Computed values

* PtCdCu2O4 [Cmmm], temperature: 300: HSE06 (remark: without scattering by spins, k-mesh untested) lattice thermal conductivity in its best direction at 300 K by the Boltzmann equation in HSE06 27.73 W/(m K), mean lattice thermal conductivity with one isotope of each element at 300 K by the Boltzmann equation in HSE06 23.47 W/(m K), lattice thermal conductivity along a at 300 K by the Boltzmann equation in HSE06 27.73 W/(m K), lattice thermal conductivity along b at 300 K by the Boltzmann equation in HSE06 24.37 W/(m K), lattice thermal conductivity along c at 300 K by the Boltzmann equation in HSE06 16.77 W/(m K)
* NaLiMgSiS4 [Pc], temperature: 300: HSE06 lattice thermal conductivity in its best direction at 300 K by the Boltzmann equation in HSE06 3.88 W/(m K), mean lattice thermal conductivity with one isotope of each element at 300 K by the Boltzmann equation in HSE06 3.01 W/(m K), share of the heat-carrying phonons' scattering that is by four-phonon collisions at 300 K by the Boltzmann equation in HSE06 15.0 %, free path beyond which half of the heat is carried at 300 K by the Boltzmann equation in HSE06 64.6 nm, lattice thermal conductivity along a at 300 K by the Boltzmann equation in HSE06 2.69 W/(m K), lattice thermal conductivity along b at 300 K by the Boltzmann equation in HSE06 2.41 W/(m K)
* 3C-silicon carbide [F-43m], temperature: 300: HSE06 lattice thermal conductivity in its best direction at 300 K by the Boltzmann equation in HSE06 529.98 W/(m K), mean lattice thermal conductivity with one isotope of each element at 300 K by the Boltzmann equation in HSE06 624.58 W/(m K), share of the heat-carrying phonons' scattering that is by four-phonon collisions at 300 K by the Boltzmann equation in HSE06 1.4 %, free path beyond which half of the heat is carried at 300 K by the Boltzmann equation in HSE06 570.5 nm, lattice thermal conductivity along a at 300 K by the Boltzmann equation in HSE06 529.98 W/(m K), lattice thermal conductivity along b at 300 K by the Boltzmann equation in HSE06 529.98 W/(m K) [experimental value: thermal conductivity = 490 W/(m K) (β (3C), single crystal, 300 K)]
* Pd3CuO4 [Cmmm], temperature: 300: HSE06 (remark: without scattering by spins) lattice thermal conductivity in its best direction at 300 K by the Boltzmann equation in HSE06 98.55 W/(m K), mean lattice thermal conductivity with one isotope of each element at 300 K by the Boltzmann equation in HSE06 94.32 W/(m K), lattice thermal conductivity along a at 300 K by the Boltzmann equation in HSE06 76.65 W/(m K), lattice thermal conductivity along b at 300 K by the Boltzmann equation in HSE06 98.55 W/(m K), lattice thermal conductivity along c at 300 K by the Boltzmann equation in HSE06 80.35 W/(m K)
* BeB2O4 [R-3], temperature: 300, grain: 20: HSE06 lattice thermal conductivity in its best direction at 300 K by the Boltzmann equation in HSE06 135.43 W/(m K), mean lattice thermal conductivity with one isotope of each element at 300 K by the Boltzmann equation in HSE06 105.12 W/(m K), share of the heat-carrying phonons' scattering that is by four-phonon collisions at 300 K by the Boltzmann equation in HSE06 1.9 %, free path beyond which half of the heat is carried at 300 K by the Boltzmann equation in HSE06 325.1 nm, lattice thermal conductivity along a at 300 K by the Boltzmann equation in HSE06 87.06 W/(m K), lattice thermal conductivity along b at 300 K by the Boltzmann equation in HSE06 87.06 W/(m K)
* Ge3TeSe2 [P3m1], temperature: 300: HSE06 lattice thermal conductivity in its best direction at 300 K by the Boltzmann equation in HSE06 2.49 W/(m K), mean lattice thermal conductivity with one isotope of each element at 300 K by the Boltzmann equation in HSE06 2.06 W/(m K), share of the heat-carrying phonons' scattering that is by four-phonon collisions at 300 K by the Boltzmann equation in HSE06 9.2 %, free path beyond which half of the heat is carried at 300 K by the Boltzmann equation in HSE06 8.1 nm, lattice thermal conductivity along a at 300 K by the Boltzmann equation in HSE06 2.49 W/(m K), lattice thermal conductivity along b at 300 K by the Boltzmann equation in HSE06 2.49 W/(m K)
* shandite SnInCo3S2, temperature: 300: HSE06 lattice thermal conductivity in its best direction at 300 K by the Boltzmann equation in HSE06 9.00 W/(m K), mean lattice thermal conductivity with one isotope of each element at 300 K by the Boltzmann equation in HSE06 7.61 W/(m K), share of the heat-carrying phonons' scattering that is by four-phonon collisions at 300 K by the Boltzmann equation in HSE06 9.9 %, free path beyond which half of the heat is carried at 300 K by the Boltzmann equation in HSE06 20.1 nm, lattice thermal conductivity along a at 300 K by the Boltzmann equation in HSE06 9.00 W/(m K), lattice thermal conductivity along b at 300 K by the Boltzmann equation in HSE06 9.00 W/(m K)